Calculations on MgZr(BO3)2 (R-3) with diffusion Monte Carlo on cohesion (with LDA's fixed nodes, against r2SCAN) yield a change in cohesive energy on going from DFT to diffusion QMC of 0.02 eV/atom. With diffusion Monte Carlo on cohesion (with LDA's fixed nodes, against r2SCAN+rVV10), we obtain for alpha-BeSO4 a change in cohesive energy on going from DFT to diffusion QMC of -0.21 eV/atom.